Simulation summary

| formula | symmetry | system | theory | remark | result |
|---|---|---|---|---|---|
| an extra Co atom in amorphous Y2O3 | - | Fermi level at mid-gap | DD-PBE0 on r2SCAN geometries | not checked against measurements; a learned potential made the glass | energetically favored charge state 2 e |
| ZnSe | F-43m | Se vacancy at the Se core of the 30° Shockley partial, Burgers vector 1/6⟨112⟩, line along ⟨110⟩, glide plane (111), lowest core structure found, one defect per 16.0 Å of line | HSE06 on r2SCAN geometries | not checked against measurements | equilibrium charge state q at the dislocation core for EF = E_VBM + Eg/2 2 e; stable q (bulk site, EF − EV = Eg/2) 2 e; (+2/0) transition level above the bulk valence band maximum for the defect in bulk material 1.40 eV |
| single interstitial Mo atom in a-La2Si2O7 | - | Fermi level at the middle of the band gap | DD-PBE0 on r2SCAN geometries | not checked against measurements; a learned potential made the glass; a higher charge may be more stable | energetically favored charge state 4 e |
| GaAs | F-43m, cubic | Si-on-Ga substitution at the As-core perfect 60° dislocation, Burgers vector 1/2⟨110⟩, line along ⟨110⟩, glide plane (111), core structure: glide set, with a 5/7 ring and a single period, one defect per 16.0 Å of line | HSE06 on r2SCAN geometries | not checked against measurements | equilibrium charge state q at the dislocation core for EF = E_VBM + Eg/2 1 e; stable q (bulk site, EF − EV = Eg/2) 1 e |